Calculated properties

| Crystal | Space group | System | Theory | Cell volume per atom [Å³/atom] |
|---|---|---|---|---|
| TaNbN2 | Imm2 | -3% biaxial strain in the (001) plane | vdW-DF2 | 11 |
| rhombohedral AgAl4 | R-3m | -3.6% strain applied along the [1-100] axis | PET-OMat-S (machine-learned potential) | 16 |
| tetragonal MoCo2Pt | I4/mmm | under 5 GPa pressure | GGA-PBEsol | 12 |
| tetragonal Ca2Au4GaGe3 | P-4m2 | -0.5% strain applied along the [001] axis | r²SCAN | 20 |